* monoclinic hafnia (space group P21/c, monoclinic), Cu_Hf, overall spin moment 1 μB when the defect charge is 0, 2 μB when it is -1, metastable arrangement when it is 0: HISS (remark: the same atoms are lower as another defect; may be a broken-symmetry spin state; the spin is unsure; the host also self-traps holes; such values missed their lab check) vertical photoionization energy (hole release from charge 0) 2.48 eV
* InGaZnO4 (space group P2/m), interstitial Ga, with its cations ordered, net spin 1 μB at charge +2 and 0 μB at charge +1, in a metastable form at charge +2: DFT (r2SCAN) (remark: one charge is never the lowest (negative U); the same atoms are lower as another defect; such energies were too low in their lab check) vertical photoionization energy (electron release from charge +1) 0.92 eV, vertical emission energy if radiative (hole capture at charge +1) 0.87 eV
* m-zirconium dioxide, Hg_Zr, overall spin moment 0 μB when the defect charge is 0, 1 μB when it is -1, metastable arrangement when it is 0: DFT (r2SCAN) (remark: a lower electronic state was found; one charge is never the lowest (negative U); the host also self-traps holes; such energies were too low in their lab check) vertical photoionization energy (hole release from charge 0) 1.30 eV
* α-gallium(III) nitride, Ge_Ga–H_i center, overall spin moment 0 μB when the defect charge is +2, 1 μB when it is +1, metastable arrangement when it is +2: DFT (r2SCAN) (remark: one charge is never the lowest (negative U); the pair isn't bound at some charges; such energies were too low in their lab check) vertical photoionization energy (electron release from charge +1) 1.93 eV, vertical emission energy if radiative (hole capture at charge +1) 0.44 eV
* cubic indium(III) phosphide (space group F-43m, cubic), Ir_In, total magnetic moment 2 μB for q = 0 and 3 μB for q = -1: DFT (r2SCAN) (remark: the spin is unsure; such energies were too low in their lab check) vertical photoionization energy (electron release from charge -1) 0.31 eV, vertical emission energy if radiative (hole capture at charge -1) 0.72 eV, vertical photoionization energy (hole release from charge 0) 1.01 eV
* corundum (aluminum oxide), P_Al, total magnetic moment 0 μB for q = +2 and 1 μB for q = +1: DFT (r2SCAN) (remark: one charge is never the lowest (negative U); such energies were too low in their lab check) vertical photoionization energy (electron release from charge +1) 5.55 eV, vertical emission energy if radiative (hole capture at charge +1) 1.60 eV
* 4H-silicon carbide, Se_C, at a hexagonal (h) C lattice site, total spin moment 0 μB in the +2 charge state and 1 μB in the +1 charge state: HISS (remark: such values missed their lab check) vertical photoionization energy (electron release from charge +1) 1.54 eV, vertical emission energy if radiative (hole capture at charge +1) 2.14 eV
* beta-gallium(III) oxide, As_O, O site with 3 Ga ligands, mean bond length 1.91 Å, net spin moment 0 μB when the charge is +1 and 1 μB when it is 0, metastable geometry at charge +1: DFT (r2SCAN) (remark: a lower electronic state was found; one charge is never the lowest (negative U); such energies were too low in their lab check) vertical photoionization energy (electron release from charge 0) 2.55 eV
* β-silicon nitride, S_N, N site with 3 Si ligands, mean bond length 1.74 Å, net spin moment 1 μB when the charge is -2 and 0 μB when it is -3, metastable geometry at charge -3: DFT (r2SCAN) (remark: it has rearranged away from the named sites; one charge is never the lowest (negative U); such energies were too low in their lab check) vertical photoionization energy (electron release from charge -3) 2.07 eV, vertical emission energy if radiative (hole capture at charge -3) 2.92 eV, vertical photoionization energy (hole release from charge -2) 4.94 eV
* sinoite (disilicon dinitride oxide), V_N, total magnetic moment 0 μB for q = -1 and 1 μB for q = -2: DD-r2SCAN (remark: such values missed their lab check) vertical photoionization energy (electron release from charge -2) 2.01 eV, vertical emission energy if radiative (hole capture at charge -2) 6.04 eV, vertical photoionization energy (hole release from charge -1) 8.01 eV
* low quartz (silicon dioxide), Os_Si, overall spin moment 3 μB when the defect charge is -1, 2 μB when it is -2, metastable arrangement when it is -2: DFT (r2SCAN) (remark: such energies were too low in their lab check) vertical photoionization energy (electron release from charge -2) 1.47 eV, vertical emission energy if radiative (hole capture at charge -2) 5.14 eV